We ran MACE-MPA-0 (machine-learned potential) on monoclinic MoNbAs₄ [P2/m] (superlattice with 1/1 periodicity) and found that its bulk modulus is 153 GPa.
When tetragonal ZnAuPt₂ [P4/mmm] is calculated with DFT-PBEsol, the bulk modulus is 215 GPa.
When monoclinic Cu₄AgCoTa₂ [P2₁/m] (superlattice with 2/2 periodicity) is calculated with EAM (force field), the bulk modulus is 139 GPa.
When rhombohedral Al₂Zr₆BC [R-3m] (superlattice with 2/2 periodicity) is calculated with PET-OMat-S (machine-learned potential), the bulk modulus is 124 GPa.